## diamond cubic silicon (Fd3̄m), Zn–H defect pair (Zn_Si–Hᵢ), charge 0, spin 1/2, about C1 symmetry, nucleus: Si with 4 Si at 2.36 to 2.37 Å, 7.77 Å from the atom with the most spin
HSE06 results
remark: probably depends on the cell's size; the isotropic part lacks core polarization
²⁹Si principal hyperfine coupling constant (smallest in magnitude): -3.98 MHz
²⁹Si principal hyperfine coupling constant (intermediate in magnitude): -4.48 MHz
²⁹Si A-tensor eigenvalue of greatest magnitude: -15.9 MHz